Within r2SCAN meta-GGA, an O atom (bonded to 1 In, 1 Ga and 1 Zn; 3.44 Å from the defect) at interstitial H (charge -1; as a hydroxyl; nearest metals Ga at 2.4 Å, In at 2.5 Å, In at 2.8 Å, In at 3.2 Å and Zn at 3.3 Å) in amorphous InGaZnO4 (cooled at 3 K/ps) (remark: not checked against measurements; a learned potential made the glass; it may ionize in a larger cell; metals trap two of the electrons, and in HSE06 such forms are almost never as stable as charge +1; includes a lasting rearrangement of the glass; without the cell's charged background, about 0.2 eV higher per unit of positive charge; with the core hole its sign may differ) is found to have an O 1s BE shift (initial state only) vs. mean O BE of the defect-free film of -0.30 eV and an initial-state O 1s core-level shift (CLS) from the same atom's binding energy in the pristine structure of 0.26 eV.